First-principles data

When Mn<sub>12</sub>Dy (space group I-4m2) is calculated with r2SCAN meta-GGA, the E<sub>form</sub> is -0.03 eV per atom.